rev-vdW-DF2 predicts that Cu2 adsorbed on the α-cristobalite SiO₂(101) surface with 4.9 Si-H groups per nm² (lowest-energy structure found, unreacted with the surface) (remark: the same calculation in r2SCAN+rVV10 missed its lab check) has an average adatom–adatom binding energy per atom of the cluster, isolated-adatom reference (positive = attractive) of 1.23 eV, a reaction energy for cluster(N) → cluster(N−1) + isolated adatom, all adsorbed of 2.46 eV, an energy per atom relative to the bulk metal of 2.20 eV and an Eb/n relative to isolated gas-phase atoms (positive = bound) of 1.39 eV.